First-principles data

formula & symmetry & theory & result & expt. \\
\hline
aluminum (Al) & Im3̄m, cubic & GGA-PBE & density 2.650 g/cm^3; average nearest-neighbor distance 2.801 angstrom; length of lattice vector a 3.234 angstrom; minimum Al–neighbor distance d_min 2.801 angstrom & Al (fcc, Fm-3m): density 2.7 g/cm³ \\
GeZnO₂ & P2₁/m, monoclinic & rVV10 & density 5.237 g/cm^3; average nearest-neighbor distance 1.955 angstrom; length of lattice vector a 4.660 angstrom; lattice parameter b 3.104 angstrom; c-axis lattice parameter 7.481 angstrom; conventional unit cell angle β 95.05 ° & - \\
Ag2GeWSe6 & R3 & GGA-PBEsol & density 7.120 g/cm^3; average nearest-neighbor distance 2.484 angstrom; length of lattice vector a 6.533 angstrom; mean bond length between the Ag site and its 6 nearest neighbours 2.731 angstrom & - \\
WNiCuAl & P4mm, tetragonal & GGA-PBE & density 10.54 g/cm^3; average nearest-neighbor distance 2.541 angstrom; length of lattice vector a 2.761 angstrom; c-axis lattice parameter 6.881 angstrom; mean bond length between the W site and its 14 nearest neighbours 2.818 angstrom & - \\
tantalum carbide (TaC) & P3m1, trigonal & rVV10 & density 12.54 g/cm^3; average nearest-neighbor distance 2.008 angstrom; length of lattice vector a 3.049 angstrom; c-axis lattice parameter 9.521 angstrom; Ta-site bond distance averaged over the first neighbor shell 2.131 angstrom & TaC (cubic, Fm-3m): density 14.5 g/cm³ (293 K) \\
Al₂AsBi & R3m, rhombohedral & GGA-PBEsol & density 5.157 g/cm^3; average nearest-neighbor distance 2.540 angstrom; length of lattice vector a 4.246 angstrom; c-axis lattice parameter 20.91 angstrom; mean bond length between the As site and its 4 nearest neighbours 2.532 angstrom & - \\
Li₄NbAg₃O₈ & C2/m, monoclinic & GGA-PBEsol & density 5.553 g/cm^3; average nearest-neighbor distance 2.046 angstrom; length of lattice vector a 10.51 angstrom; lattice parameter b 6.108 angstrom; c-axis lattice parameter 5.394 angstrom; conventional unit cell angle β 98.64 ° & - \\
BaHfInSi₂ & Cmmm, orthorhombic & GGA-PBE & density 6.594 g/cm^3; average nearest-neighbor distance 2.778 angstrom; length of lattice vector a 10.94 angstrom; lattice parameter b 11.50 angstrom; c-axis lattice parameter 3.897 angstrom; Si-site bond distance averaged over the first neighbor shell 2.697 angstrom & - \\